Compound & Space group & System & Method & Result \\
\hline
NbV5Mo2 & I4/mmm, #139 & neutral Nb antisite on the vanadium site (next to 8 V), 32-atom cell & HSE12 & density of states within about 0.4 eV of the Fermi level 0.962 states/eV per atom \\
Ta16Ru2C9 & C2/m, #12 & close pair & HSEsol & density of states within about 0.4 eV of the Fermi level 0.322 states/eV per atom \\
WVS4 & P-6m2 & Ta substituting for V, 1 in 4 & GGA-PBEsol & density of states within about 0.4 eV of the Fermi level 0.304 states/eV per atom; spin polarisation near the Fermi level -15.31 %; net spin moment of the cell 2.609 μB; largest spin moment on one atom 0.869 μB \\
Ca9In3O2 & P-3m1, #164 & - & vdW-DF2 & density of states within about 0.4 eV of the Fermi level 0.726 states/eV per atom \\
TiCo2NiSi2 & P21/m, #11 & neutral Ni vacancy, 24-atom cell & r²SCAN & density of states within about 0.4 eV of the Fermi level 0.588 states/eV per atom \\
RhCo3Ni2Al6 & Fmmm, #69 & Ag on the Ni site, 1 in 4 & LDA & density of states within about 0.4 eV of the Fermi level 0.590 states/eV per atom; net spin moment of the cell 0.037 μB; largest spin moment on one atom 0.011 μB \\
Mg2Rh2Al & P4/mbm & neutral Mg vacancy, 40-atom cell & HISS & density of states within about 0.4 eV of the Fermi level 0.145 states/eV per atom \\
CrPt4Ni3 & C2/m & - & optPBE-vdW & density of states within about 0.4 eV of the Fermi level 1.459 states/eV per atom; spin polarisation near the Fermi level 5.30 %; largest spin moment on one atom 2.343 μB \\
SrLaCoH6 & F-43m, #216 & Fe on the Co site, 1 in 8 & GGA-PBEsol & density of states within about 0.4 eV of the Fermi level 0.334 states/eV per atom; spin polarisation near the Fermi level 7.36 %; net spin moment of the cell 3.707 μB; largest spin moment on one atom 0.596 μB \\
Au5CuSn6 & P-31m, #162 & - & r²SCAN+SOC & density of states within about 0.4 eV of the Fermi level 0.345 states/eV per atom \\
BaRhIrSn2 & P4/nmm, #129 & Ag on the Rh site, 25% Ag & HSEsol & density of states within about 0.4 eV of the Fermi level 0.534 states/eV per atom \\
FeCoAl12 & Amm2 & - & LAK & density of states within about 0.4 eV of the Fermi level 0.344 states/eV per atom \\
VW2B2 & P4/mbm, #127 & Hf on the vanadium site, 1 in 6 & HISS & density of states within about 0.4 eV of the Fermi level 0.291 states/eV per atom \\
BaPdGeSi2 & I4mm & Pb substituting for Ge, 1 in 5 & SG4 & density of states within about 0.4 eV of the Fermi level 0.343 states/eV per atom \\
Y5Si3 & P63/mcm, #193 & Nb on the Si site, 1 in 12 & GGA-PBEsol & density of states within about 0.4 eV of the Fermi level 0.747 states/eV per atom \\
Co3Pt2NiSi3 & P3m1 & Bi substituting for Si (next to 7 Co and 1 Pt), 1 in 12 & HSE & density of states within about 0.4 eV of the Fermi level 0.275 states/eV per atom \\
SrPdAgGe2 & I-4m2, #119 & In on the Pd site, 1 in 5 & optB86b-vdW & density of states within about 0.4 eV of the Fermi level 0.401 states/eV per atom \\
L10 MnAl & - & Ag on the Mn site, 1 in 16 & r²SCAN+rVV10 & density of states within about 0.4 eV of the Fermi level 0.515 states/eV per atom; spin polarisation near the Fermi level -35.17 %; largest spin moment on one atom 3.072 μB \\
Pt4CuSe8 & R-3m & S substituting for Se (3-fold site), 1 in 16 & vdW-DF3-opt1 & density of states within about 0.4 eV of the Fermi level 0.269 states/eV per atom \\
NbW3Ni4Ge4 & Pm, #6 & - & r²SCAN+rVV10 & density of states within about 0.4 eV of the Fermi level 0.431 states/eV per atom \\
Zr4SnS8 & R-3m, #166 & neutral interstitial Zr, 26-atom cell & r²SCAN & density of states within about 0.4 eV of the Fermi level 0.459 states/eV per atom \\
Hf2NbSb & P4/mmm, #123 & Zr on the Nb site, 1 in 8 & OFR2 & density of states within about 0.4 eV of the Fermi level 0.693 states/eV per atom \\
Ti4Ru2Fe4Ir2ZnGa3 & Fmm2, #42 & - & GGA-PBEsol & density of states within about 0.4 eV of the Fermi level 0.822 states/eV per atom; spin polarisation near the Fermi level -42.86 %; largest spin moment on one atom 0.811 μB; energy of mixing from Ti2RuFe2IrGa2 and Ti2RuFe2IrZn2 in the P-4m2 structure 4.499 meV/atom \\
NiAl3 & Pnma, #62 & Ga on the Ni site, 1 in 8 & GGA-PBEsol & density of states within about 0.4 eV of the Fermi level 0.279 states/eV per atom \\